The O-vacancy pair (O_C–Va_C) in 4H-SiC [No. 186] (most stable configuration of each charge state) was studied in DD-r²SCAN (remark: not checked against measurements), where its relaxation volume (charge +1, Fermi level at the valence band top) equals -2.3 Å³, its relaxation volume (charge +1, Fermi level at the conduction band bottom) equals -1.8 Å³, its slope of the formation energy with tensile biaxial strain in the (001) plane (charge +1, Fermi level at the valence band top) equals 272 meV/%, its slope of the formation energy with tensile strain under uniaxial stress along [100] (charge +1, Fermi level at the valence band top, minimum over orientations) equals -17 meV/% and its slope of the formation energy with tensile strain under uniaxial stress along [100] (charge +1, Fermi level at the valence band top, maximum over orientations) equals 171 meV/%.
Ge on Hf's site in HfSiO4 [I41/amd] (in its lowest form at each charge) was studied in DD-r²SCAN (remark: not checked against measurements), where its relaxation volume (charge 0) equals -9.0 Å³, its slope of the formation energy with tensile biaxial strain in the (001) plane (charge 0) equals 348 meV/%, its slope of the formation energy with tensile strain under uniaxial stress along [100] (charge 0, minimum over orientations) equals 143 meV/% and its slope of the formation energy with tensile strain under uniaxial stress along [100] (charge 0, maximum over orientations) equals 187 meV/%.